Simulation summary

compound; space group; system; method; mean distance from Li to 3 N neighbours (for the defect's Li) [Å]
wurtzite GaN; P63mc; Li on Ga's site next to Mn on Ga's site, charge 0, Cs symmetry; HSE06 at r2SCAN's lattice; 1.997